Formula; Case; Theory; Remark; In 3d core-level shift (CLS) from the mean In binding energy in the pristine film [eV]
amorphous InGaZnO4 of low density (4.75 g/cm³); "In atom (with a share of the trapped electrons; neighbours O at 2.17 and 2.26 Å; nearest metal Zn at 3.33 Å; 3.12 Å from the defect) at interstitial H (charge -1; as a hydroxyl; nearest metals Ga at 2.5 Å, Zn at 2.7 Å, In at 2.8 Å, In at 3.1 Å and In at 3.1 Å)"; HSE06 ΔSCF on r²SCAN geometries; "not checked against measurements; a learned potential made the glass; metals trap two of the electrons, and in HSE06 such forms are almost never as stable as charge +1; includes a lasting rearrangement of the glass; without the cell's charged background, about 0.2 eV higher per unit of positive charge"; -0.78